Computed values

At the HSE06+D3 level, YVO$_{2}$(SeO$_{3}$)$_{2}$ (Aem2) shows a formation energy of -1.9 eV per atom.